First-principles data

With HSE06 on r²SCAN geometries, we obtain for an O atom (neighbours Zn at 1.87 Å (which has 4 O), In at 2.05 Å (4 O), In at 2.10 Å (3 O); 2.97 Å from the defect) at an O vacancy holding one H (charge 0; as H on metal; the missing O was bonded to 1 In, 1 Ga and 2 Zn; nearest metals Ga at 1.9 Å, Zn at 2.0 Å, In at 2.2 Å, Zn at 2.7 Å and Ga at 3.5 Å) in low-density amorphous InGaZnO4 (5.53 g/cm³) (remark: not checked against measurements; a learned potential made the glass; it may ionize in a larger cell; this form is never the stable one in HSE06) an isotropic ¹⁷O hyperfine coupling of -62.2 MHz, a principal ¹⁷O hyperfine value (smallest in size) of -52.1 MHz, a principal ¹⁷O hyperfine value (middle in size) of -52.4 MHz and a principal ¹⁷O hyperfine value (largest in size) of -82.2 MHz. Calculations on an inhibitor layer of phenylphosphonic acid (bound by PhPO3H2 + OH* → PC6H6O3* + H2O) on amorphous SiO2 with 4.1 OH per nm² (1.45 nm² cell) with optB88-vdW//r²SCAN+rVV10 (remark: r2SCAN+rVV10 missed its lab check on layers' densities and losses; one patch of a glass that a learned potential made; the slab has a lower form) yield a saturation coverage (until sites run out or further molecules gain over 0.8 eV less than the first) of 3.4 molecules per nm². With r²SCAN with semicore states, we obtain for an O atom (bonded to 1 In, 1 Ga and 1 Zn at 1.80 to 2.06 Å) in amorphous In-Ga-Zn oxide (In:Ga:Zn = 1:2:1) (defect-free, quenched sample 3) (remark: such values missed their lab check; a learned potential made the glass) a quadrupole coupling C_Q of ¹⁷O of 5.23 MHz. Calculations on the reaction Ru(tmm)(CO)3(g) + 7 N2O(g) → Ru(s) + 3 CO2(g) + 4 CO(g) + 3 H2(g) + 7 N2(g) (tmm: trimethylenemethane) with ωB97M-V with measured sublimation enthalpies (remark: this method missed its lab check) yield a reaction enthalpy at 298 K of -19.39 eV. Calculations on Pb2BiAuTe2S3 (Pmmn) (r2SCAN structure, axes a < c < b) with DFT (PBEsol) (remark: without dispersion, so weakly bound layers or chains may lie too far apart) yield a product ρλ of resistivity and mean free path (constant mean free path, along a) of 50.2 ×10⁻¹⁶ Ω m², a product ρλ of resistivity and mean free path (constant mean free path, along b) of 63.5 ×10⁻¹⁶ Ω m², a product ρλ of resistivity and mean free path (constant mean free path, along c) of 17000 ×10⁻¹⁶ Ω m² and a product ρλ of resistivity and mean free path (constant mean free path, from the conductivity's mean over directions) of 84.0 ×10⁻¹⁶ Ω m². Calculations on the Σ97 (978)[11-2] symmetric tilt grain boundary in bcc W with RPBE (remark: the same calculation in r2SCAN missed its lab check) yield a grain boundary energy of 2.434 J/m². With rev-vdW-DF2//r²SCAN+rVV10, we obtain for trimethylaluminium adsorbed on a full inhibitor layer of acetic acid (bound by AcOH → C2H3O2* + ½ H2; 6.7 per nm²), less one molecule per cell, on bare Cu(111) (1.48 nm² cell) (remark: not checked against measurements; the inhibitors move aside, over an unknown barrier) a molecular adsorption energy (negative if bound) of -0.82 eV. Calculations on the dissociation step *H2 → 2 *H on the (110) facet of CoAl terminated by both Al and Co with harmonic transition-state theory on rev-vdW-DF2 (remark: this method missed its lab check on barriers; it probably has a faster way to split; the saddle is mainly another motion than the bond's breaking) yield a log10 of the forward rate constant in s⁻¹ (200 °C) of 10.4, a log10 of the forward rate constant in s⁻¹ (300 °C) of 10.6, a log10 of the forward rate constant in s⁻¹ (400 °C) of 10.6, a log10 of the backward rate constant in s⁻¹ (300 °C, per site at unit coverages) of 0.8 and a log10 of the reaction probability per collision from the gas (300 °C) of -1.0. With r²SCAN+rVV10, we obtain for wurtzite Al0.75Sc0.25N doped with Zn on 12.5% of cation sites and charge-compensated by vacancies on 4.17% of the N sites (cell and ions relaxed to zero stress, single Al30Sc12Zn6N46 SQS cell) an effective coordination number of Al of 3.9, a mean bond length of Al of 1.893 Å, an effective coordination number of Zn of 3.3, a mean bond length of Zn of 1.996 Å, an effective coordination number of Sc of 3.9 and a mean bond length of Sc of 2.081 Å. Calculations on the reaction [C4H9O3P]H* + MoO2Cl2 → [C4H9O3P]MoO2Cl* + HCl at a full inhibitor layer of butylphosphonic acid (bound by BuPO3H2 + OH* → PC4H10O3* + H2O; 3.4 per nm²) on amorphous TiO2 with 4.1 OH per nm² (1.46 nm² cell, gas at 10 Pa) with transition-state theory on optB88-vdW//r²SCAN+rVV10 (remark: not checked against measurements; from a constrained structure, not a true saddle; one patch of a glass that a learned potential made; the products lie above the transition state; with estimated vibrations) yield a Arrhenius activation energy of the reaction from the adsorbed state (400 °C) of 0.37 eV, a log10 of the rate constant of the reaction from the adsorbed state in s⁻¹ (400 °C) of 10.5 and a log10 of the reaction probability per collision (400 °C) of -4.3. With r²SCAN + SOC, we obtain for SnP (I4mm) (remark: not checked against measurements) a ballistic conductance per area (across the (001) plane) of 0.219 ×10¹⁵ S/m², a ballistic conductance per area (across the (100) plane) of 0.775 ×10¹⁵ S/m², a ballistic conductance per area (across the (110) plane) of 0.671 ×10¹⁵ S/m², a ballistic conductance per area (across the (101) plane) of 0.660 ×10¹⁵ S/m², a ballistic conductance per area (across the (111) plane) of 0.626 ×10¹⁵ S/m² and a ballistic conductance per area (mean over all planes) of 0.593 ×10¹⁵ S/m². Calculations on antimony replacing one host atom in the outermost plane of the rhodium (110) surface with rev-vdW-DF2 yield a height of Sb above the clean surface's top atoms of 0.27 Å, a displacement of Sb from the lattice site of 0.27 Å, a distance from Sb to the nearest Rh of 2.73 Å, a Bader charge of Sb of 0.45 e and a largest displacement of a host atom of 0.04 Å. With HSE06 on r²SCAN+rVV10 geometries, we obtain for rocksalt-structured Al0.75Sc0.25N with 8.33% of its cation sites taken by Zn and 8.33% by Si (cell and ions relaxed to zero stress, single Al28Sc12Si4Zn4N48 SQS cell) (remark: this method missed its lab check) a theoretical band gap (counting any defect levels) of 2.3 eV. With DFT (r2SCAN), we obtain for monoclinic HfO2, space group P21/c, doped with neodymium (6.25% of cation sites) and containing 1.56% compensating oxygen vacancies (epitaxially strained to the (001) plane of the polar phase at +2% biaxial strain, in its own lowest-energy orientation, single Hf30Nd2O63 SQS) (remark: not checked against measurements; 4f levels left out) a theoretical band gap (counting any defect levels) of 4.0 eV. Calculations on a short-circuited ZrN(111)/HfO2(001)/ZrN(111) capacitor with a polar Pca2_1 film and N-terminated electrodes (8 cation planes thick, rock-salt ZrN strained to fit the film, abrupt single-domain model, polarization counted from cubic fluorite, at the interface that the polarization points toward) with r²SCAN+rVV10 (remark: not checked against measurements; the electrode is strained by up to 6.9%; an electrode reconstructed) yield a distance from the film's outermost cations to the electrode's first plane of 1.98 Å, a buckling of the electrode's first plane of 0.23 Å, a Bader charge of the nearer half of the electrode of -3.24 e/nm², a mean Bader charge of the film's outermost O of -1.27 e and a greatest height of the film's O beyond its outermost cations of 0.34 Å. Calculations on CH2NH* dissociation into CH2* and NH* on the Ni/Si-terminated NiSi(111) surface with harmonic transition-state theory on r²SCAN+rVV10//rev-vdW-DF2 (remark: the same calculation in rev-vdW-DF2 missed its lab check on barriers) yield a log10 of the forward rate constant in s⁻¹ (200 °C) of 2.6, a log10 of the forward rate constant in s⁻¹ (300 °C) of 4.6, a log10 of the forward rate constant in s⁻¹ (400 °C) of 6.0, a log10 of the backward rate constant in s⁻¹ (300 °C, per site at unit coverages) of 0.0 and a log10 of the reaction probability per collision from the gas (300 °C) of 0.0. With CCSD(T)//ωB97X-D3(BJ), we obtain for the gas-phase ligand exchange Cu(Me-amd) + AlH3 → CuH + AlH2(Me-amd) (Me-amd: N,N'-dimethylacetamidinate) (remark: not checked against measurements; its basis overbinds saddles with such heavy atoms, so the barrier is probably too low) a transition-state enthalpy at 298 K (relative to the separated reactants, singlet path, step 2 of 2) of -233.2 kJ/mol. With r²SCAN+rVV10 on rev-vdW-DF2 geometries, we obtain for an ordered monolayer of the carboxylic acid C13H26O2 (R-COOH → RCOO* + H*, R = dodecyl, H* on a surface anion) on bare (0001) surface of α-Al2O3 (3.41 molecules/nm², 2 per cell) (remark: not checked against measurements) a reaction energy per molecule (from the uncoated surface and the gas, negative if favourable) of -3.31 eV. Calculations on the reaction In* + TiCl4(g) → [1 Ti in In's place, with 1 Cl adsorbed]* + InCl3(g) at a top In atom (originally bonded to 5 O) on clean (111) surface of bixbyite In2O3 (1.78 nm² supercell) with r²SCAN+rVV10 (remark: not checked against measurements) yield a reaction energy of the conversion of -1.81 eV. Calculations on SiCl3N(C(CH3)(NCH3))(CH3) on Co/Si-terminated CoSi(100) with rev-vdW-DF2 (remark: a lower, chelated state may have been missed) yield a shortest bond from adsorbate N to surface Co of 2.01 Å, a shortest bond from adsorbate Cl to surface Co of 2.43 Å, a longest C-N bond length within the adsorbate of 1.49 Å, a C-C bond length within the adsorbate of 1.50 Å, a N-Si bond length within the adsorbate of 1.73 Å and a longest Si-Cl bond length within the adsorbate of 2.08 Å. Calculations on an O atom (bonded to 1 In and 3 Zn; 3.72 Å from the defect) at interstitial H (charge -1; as H on metal; nearest metals In at 1.8 Å, Zn at 2.3 Å, In at 2.8 Å, Zn at 3.0 Å and Zn at 3.1 Å) in amorphous mixed oxide of indium, gallium and zinc in the atomic proportions 4:2:3 with HSE06 on r²SCAN geometries (remark: such values missed their lab check; a learned potential made the glass; usually not the lowest form at this charge) yield a quadrupole coupling C_Q of ¹⁷O of -3.53 MHz. With ωB97X-D3(BJ), we obtain for the activated complex in the gas-phase protolytic reaction between MoCl5 and N2H4 that yields Mo(NH2NH)Cl4 and HCl (on the doublet potential energy surface) a H-Cl distance (forming bond) of 1.53 Å and a H-Cl Mayer bond order (forming bond) of 0.55. Calculations on the gas-phase reaction Te(OEt)2 + H2O → Te(OH)(OEt) + EtOH with PBE0-D3(BJ) yield a magnitude of the transition state's imaginary frequency of 345 cm-1, a O-H distance in the transition state (breaking bond) of 1.404 Å, a Te-O distance in the transition state (breaking bond) of 2.171 Å, a O-H distance in the transition state (forming bond) of 1.070 Å and a Te-O distance in the transition state (forming bond) of 2.224 Å. Calculations on Zn(C10H12N2O8)²⁻ (aq) (octahedral, singlet, ligand bound by 2 amine N and 4 carboxyl O; ligand, in any protonation state: ethylenediaminetetraacetate) with B3LYP-D4/C-PCM with 12 explicit outer waters yield a mean bond length from Zn to the ligand's carboxyl O of 2.098 Å, a mean bond length from Zn to the ligand's amine N of 2.221 Å, a number of hydrogen bonds donated to the outer waters of 0.00 and a number of hydrogen bonds accepted from the outer waters of 10. Calculations on a Mo-on-Hf substitution (Mo_Hf) in monoclinic hafnium oxide (P2_1/c, #14) (charge -2, spin 1, about C1 symmetry, nucleus: Mo with 6 O at 2.06 to 2.36 Å, part of the defect and with the most spin) with hybrid DFT (HSE06) (remark: not checked against measurements; this charge is never the stable one; the sign means little, as η is near 1) yield a quadrupole coupling eQVzz/h of ⁹⁵Mo of 4.22 MHz and a field-gradient asymmetry η of 0.92. With DFT (r2SCAN), we obtain for Zn/Ti co-substituted wurtzite AlN with cation-site fractions of 4.17% Zn and 4.17% Ti (0 GPa, Al44Zn2Ti2N48 quasirandom supercell, single configuration, one polar domain) (remark: the same calculation in r2SCAN+rVV10 missed its lab check) a piezoelectric constant d33 of 5.5 pm/V, a piezoelectric constant d31 of -2.2 pm/V, a piezoelectric constant d15 of -2.4 pm/V and a piezoelectric constant d33,f of a clamped film (along c) of 4.14 pm/V. With r²SCAN+rVV10, we obtain for an isolated H adatom on Ni(100) (remark: not checked against measurements) an adsorption energy from the free atom (negative if bound) of -2.956 eV. Calculations on the reaction Mo(C6H6)* → Mo(cyclo[CCHCHCHCHCH])* + H* on Si-terminated tetragonal MoSi2(112) precovered with 9.7 Si per nm² (supercell area of 1.24 nm²) with harmonic transition-state theory on r²SCAN+rVV10//rev-vdW-DF2 (remark: the same calculation in rev-vdW-DF2 missed its lab check on clean surfaces' barriers; the surface itself rearranges; the layer rearranges into a lower form than its reference; the layer has a lower arrangement that the search missed; the barrier may be far too high, as the path may not begin at the reactant's lowest pose; counts from the reactant's rearranged layer; the top may be too high, as its layer is in a higher form than the reactant's; the barrier may be too low, as DFT didn't follow the whole path) yield a log10 of the forward rate constant in s⁻¹ (200 °C) of -9.6, a log10 of the forward rate constant in s⁻¹ (300 °C) of -5.4, a log10 of the forward rate constant in s⁻¹ (400 °C) of -2.4 and a log10 of the backward rate constant in s⁻¹ (300 °C, per site at unit coverages) of -1.7. With ωB97M-V/SMD//B3LYP-D4 with 12 explicit outer waters, we obtain for the aqueous equilibrium [Ni(H2O)6]³⁺ ⇌ [Ni(OH)(H2O)5]²⁺ + H⁺ (remark: this method missed its lab check; the method's mean absolute error on like measurements is 1.6 log units; a ligand is largely a radical, so the oxidation state is only formal) a pKa at 25 °C of -2.4 and a standard Gibbs energy of reaction at 25 °C of -13.7 kJ/mol. Calculations on an isolated pair of neutral Fe and Au atoms (lowest electronic state found, head-on collision, by centre-of-mass energy) with scalar-relativistic CCSD(T) (remark: not checked against measurements) yield a distance of closest approach (at 1 eV) of 1.889 Å, a distance of closest approach (at 3 eV) of 1.790 Å, a distance of closest approach (at 10 eV) of 1.605 Å, a distance of closest approach (at 30 eV) of 1.378 Å and a distance of closest approach (at 100 eV) of 1.101 Å. Calculations on the band of the rock of CH3 bonded to C (mixed with the rock of CH2 bonded to two C; rock of CH2 bonded to C and Si; the 3rd highest in wavenumber of 3 such; one mode per cell) at the reacting site after the step Si-H* + Si(nPr)Cl3 → Si-Si(nPr)Cl2* + HCl on hydrogen-terminated silicon (100)-(2×1) with one hydrogen atom at each end of every dimer (1.2 nm² surface cell) with rev-vdW-DF2 (remark: not checked against measurements; the product may have lower forms) yield an infrared intensity (per cell, field normal to the surface) of 1.4 km/mol. With ωB97M-V/SMD//B3LYP-D4 with no outer waters, we obtain for [Au(C3H4N2)(H2O)3]3+ in water (square planar, singlet, ligand bound by 1 ring N, protonated at ring N; ligand, in any protonation state: imidazole) an intrinsic atomic orbital charge on Au of 1.56 e, an intrinsic atomic orbital charge on the imidazole ligand of 0.51 e, a mean intrinsic atomic orbital charge per water ligand of 0.31 e and an intrinsic atomic orbital charge on the most positive H of 0.482 e.